Calculated properties

We ran r2SCAN on HSE06 geometries on a Mg substitutional on Al adjacent to a Mg substitutional on Al in α-Al2O3 (R-3c) (charge 0, spin 1, about Ci symmetry, nucleus: O with 3 Al at 1.85 to 1.93 Å and 1 Mg at 2.04 Å, 2.55 Å from the atom with the most spin, mean of 2 alike) and found that its oxygen-17 quadrupole coupling constant (QCC) is 3.33 MHz and its atomic spin population (Voronoi partitioning) is 0.056 electrons.
We ran DD-PBE0 on HSE06 geometries on a N substitutional on O adjacent to a W substitutional on Hf in ordered Hf0.5Zr0.5O2 (Pc) (polar orthorhombic phase, Hf and Zr in alternate (001) planes, charge 0, spin 1/2, on the O site with 2 Hf and 1 Zr at a mean 2.11 Å, about C1 symmetry, nucleus: O with 1 W at 2.01 Å, 1 Hf at 2.05 Å and 1 Zr at 2.19 Å, 2.01 Å from the atom with the most spin) (remark: the sign means little, as η is near 1) and found that its oxygen-17 quadrupole coupling constant (QCC) is -2.46 MHz.
When Sn on Hf's site next to W on Hf's site in monoclinic HfO2 (P21/c) (charge 0, spin 1, about C1 symmetry, nucleus: O with 1 W at 2.13 Å and 3 Hf at 2.14 to 2.26 Å, 2.13 Å from the atom with the most spin) is calculated with r2SCAN on HSE06 geometries, the oxygen-17 quadrupole coupling constant (QCC) is -2.02 MHz and the atomic spin population (Voronoi partitioning) is 0.062 electrons.